DFT results

ωB97X-D3(BJ) predicts that gaseous PtBr(CO) (name: bromo(carbonyl)platinum) has a ZPVE of 0.244 eV, a harmonic wavenumber of the lowest-frequency vibration of 63 1/cm and a highest harmonic vibrational frequency of 2197 1/cm.